DFT results

| crystal | space group | method | computed min. direct gap [eV] |
|---|---|---|---|
| Mo2Ca3Si4O14 | C2/c, no. 15 | HSE06 | 3.20 |
| WY3O7 | C222_1, no. 20 | HSE06 | 1.38 |